Simulation summary

H-covered Si(001)-2×1, strained by +3.0% in its plane, reaction Ge2H6(g) + H* → GeH3* + GeH4(g) (exchange with a surface group; the molecule's Ge atom gives one of its own H atoms to the leaving group, and takes the surface's) at a surface Si atom, 2.51 nm² cell
functional: rev-vdW-DF2//r2SCAN+rVV10
remark: not checked against measurements
activation barrier (from the adsorbed state): 1.48 eV
transition-state energy (relative to the separated reactants): 1.10 eV
reverse barrier (from the adsorbed products): 1.42 eV
overall barrier (largest rise from any state to a later one, desorption included): 1.48 eV

model SiOCH: methylated a-SiO$_{2}$, 2.8 Si-CH$_{3}$ nm⁻², 1.4 OH nm⁻², reaction O-H* + SiH3(NiPr2) → O-SiH2(NiPr2)* + H2 (SiH3(NiPr2) = (diisopropylamino)silane), 1.45 nm² cell
functional: r2SCAN+rVV10
remark: this method missed its lab check on barriers; one patch of a glass that a learned potential made; the slab may have a lower form
activation barrier (from the adsorbed state): 1.60 eV
transition-state energy (relative to the separated reactants): 0.84 eV